First-principles data

hexagonal NbCrN2 (P6_3/mmc, No. 194) was studied in DFT (r2SCAN), where its net magnetization equals 0.00 μB/atom.

Within r2SCAN+D3, rhombohedral SbAsBr6 (R3, No. 146) is found to have an effective mass of electrons of 1.06 mₑ.

Within a learned potential, harmonic, on a structure that the potential relaxed and DFT didn't, orthorhombic Re4LaGe2 (Cmmm, No. 65) (element: Ge) is found to have a frequency of the softest zone-centre optic mode with a machine-learning interatomic potential (negative when imaginary) of 109 cm^-1, a highest Γ-point phonon frequency without LO-TO splitting (machine-learning potential) of 250 cm^-1, a lowest phonon frequency at cell-doubling wavevectors from a machine-learning potential (negative if imaginary) of 50 cm^-1, an imaginary soft-mode frequency from an ML potential (most negative value, 0 if none) of 0 cm^-1, a MLIP maximum phonon frequency of 273 cm^-1 and a first moment of the normalised phonon DOS from a machine-learned potential of 161 cm^-1.

Within an independent-particle absorption spectrum (r2SCAN+rVV10, shifted to G0W0's gap), hexagonal ReKP2 (P6_3/mmc, No. 194) is found to have an optical birefringence at 1064 nm of 1.873, a 1064 nm refractive index of 4.33 and a computed offset of the absorption edge above E_g of 0.09 eV.

Within r2SCAN+rVV10, tetragonal SnCrCu2S4 (I-42m, No. 121) is found to have a theoretical density of 4.44 g cm⁻³, a signed distance to the hull of all other phases (positive above) of 169 meV atom⁻¹, a cohesive energy (E_coh) of 3.95 eV/atom and a density of states at the Fermi energy of 0.07 per eV per atom.

Within DFT (r2SCAN), zuktamrurite (FeP2) is found to have a net magnetization of 0.00 μB/atom.

monoclinic WNbRbO6 (Cc, No. 9) was studied in DFT (r2SCAN), where its computed direct band gap equals 3.74 eV.

tetragonal PdK2I4 (P4/mmm, No. 123) was studied in hybrid DFT (HSE06), where its computed VBM–CBM gap equals 1.67 eV.